DFT results

formula; space group; case; theory; remark; work function φ [eV]
hexagonal CaSb; P63/mmc; (10-10) facet, 16.4 Å thick layer; HSE06 hybrid DFT; doubtful; 3.0
Pd8Zn2Sb; C2/m; (110) surface, 11.6 Å film; r²SCAN+SOC; -; 4.5